Computed values

With r2SCAN+D3(BJ), we obtain for a freestanding sheet of SSb2Se2 [R3m] (number of layers: 1) an energy of cleavage of 0.33 J/m2.
With HISS, we obtain for the (100) surface of stannite CuZn2InS4 [I-42m] (13.6 Å film) an ionization potential (IP) of 6.14 eV.
Calculations on substitutional titanium on the tantalum site in Ba3O8Ta2 [R-3m] (1/4 substitution) with PBEsol yield a substitutional energy of 2.19 eV.
Calculations on AgMg2Ni [Fm-3m] with PBEsol yield a V/N of 15.7 Å³ per atom.
With MACE-MPA-0 (machine-learned potential), we obtain for CdO4TiTl2 [I-4] a V/N of 19.6 Å³ per atom.
Calculations on Al2As4B4PSb [Cm] with HSE06 yield a theoretical VBM–CBM gap of 0.82 eV.
With r2SCAN, we obtain for the (100) surface of Pd2Al [Pnma] (5.4 Å film) an E_surf of 1.77 J/m2.
Calculations on Mg2N3Nb [C2/c] with r2SCAN yield an avg. distance from Mg to its 5 NNs of 2.162 Å.